First-principles data

Q: What does Stillinger-Weber (force field) give for CdHgZn2Te4 [P3m1]?
A: The lowest zone-center optical phonon frequency (negative if imaginary) is 32.23 cm⁻¹.